Computed values

bcc Cr | SCAN (remark: doubtful) | electronic density of states near the Fermi level (within about 0.4 eV): 0.659 states/eV per atom
Hf3VN4 (R-3m) | DFT-r2SCAN | electronic density of states near the Fermi level (within about 0.4 eV): 0.437 states/eV per atom